Al segregated to the Σ3 (112)[1$\bar{1}$0] coherent twin STGB in body-centred cubic W (solute coverage of 1.36 nm⁻²) was studied in DFT-PBEsol (remark: the same calculation in r2SCAN missed its lab check), where its segregation energy from its most stable site in bulk W (negative if bound) (most stable site) equals -0.12 eV.